{"formula": "centrosymmetric orthorhombic Hf0.5Zr0.5O2 (Pbcn)", "case": "0% biaxial strain relative to the polar phase's (001) plane, lowest-energy orientation for this phase, one Hf16Zr16O64 SQS cell", "xc": "r2SCAN+rVV10", "mean atomic charge of Hf from Bader analysis [e]": 2.74, "mean atomic charge of Zr from Bader analysis [e]": 2.71, "mean atomic charge of O from Bader analysis [e]": -1.36}
{"formula": "HfO2 in space group Pca2₁ (No. 29)", "case": "(101) film, equibiaxial strain +2% (tensile positive)", "xc": "r2SCAN+rVV10", "mean atomic charge of Hf from Bader analysis [e]": 2.74, "mean atomic charge of O from Bader analysis [e]": -1.37}